Computed values

At the r²SCAN+rVV10 level, Y3H2Te3 [R-3m] shows a density of 6.17 g/cm3, an E_coh per atom of 4.49 eV/atom and a DOS(EF) of 0.276 per eV per atom.
At the PBEsol level, Ni5Be4Si3 [R-3m] shows a density of 5.48 g/cm3 and a DOS(EF) of 0.26 per eV per atom.
At the r²SCAN+rVV10 level, BaAg2Au2Sb2 [R-3m] shows a density of 9.78 g/cm3, an E_coh per atom of 3.45 eV/atom and a DOS(EF) of 0.165 per eV per atom.
At the r2SCAN level, LiCo2P2 [I4/mmm] shows a density of 5.06 g/cm3, an E_coh per atom of 4.18 eV/atom and a DOS(EF) of 0.429 per eV per atom.
According to r²SCAN+rVV10, BaMg2RhH8 [P-3m1] has a density of 3.78 g/cm3, a formation energy with respect to competing phases of 20 meV atom⁻¹, an E_coh per atom of 2.98 eV/atom and a DOS(EF) of 0.13 per eV per atom.
At the r2SCAN level, Ag6In2H [Fm-3m] shows a density of 9.69 g/cm3, an E_coh per atom of 2.65 eV/atom and a DOS(EF) of 0.266 per eV per atom.
At the r2SCAN level, CsBaAu4 [P6/mmm] shows a density of 9.46 g/cm3, a formation energy with respect to competing phases of 1 meV atom⁻¹, an E_coh per atom of 3.30 eV/atom and a DOS(EF) of 0.25 per eV per atom.
According to r2SCAN, BaPdAs2 [Cmcm] has a density of 6.92 g/cm3, a formation energy with respect to competing phases of -18 meV atom⁻¹, an E_coh per atom of 3.89 eV/atom and a DOS(EF) of 0.30 per eV per atom.
At the r2SCAN level, Ca3AgHg2Pb3 [P-6m2] shows a density of 8.41 g/cm3, an E_coh per atom of 2.55 eV/atom and a DOS(EF) of 0.248 per eV per atom.
According to r²SCAN+rVV10, CsLaS2 [R-3m] has a density of 4.32 g/cm3, a formation energy with respect to competing phases of -128 meV atom⁻¹ and an E_coh per atom of 4.98 eV/atom.
At the r2SCAN level, Li3Ge [P63/mmc] shows a density of 2.28 g/cm3, a formation energy with respect to competing phases of 91 meV atom⁻¹, an E_coh per atom of 2.44 eV/atom and a DOS(EF) of 0.48 per eV per atom.
According to r2SCAN, paracelsian (BaAl2Si2O8) has a density of 3.33 g/cm3, a formation energy with respect to competing phases of -51 meV atom⁻¹ and an E_coh per atom of 6.45 eV/atom. In the lab, it shows a density of 3.34 g/cm³ (paracelsian, 298 K, X-ray diffraction).